First-principles data

bixbyite In2O3 (Ia-3), W on In's site next to interstitial O, charge +3, C1 symmetry
functional: HSE06 at r2SCAN's lattice
oxygen–oxygen bond distance in the defect centre: 1.429 Å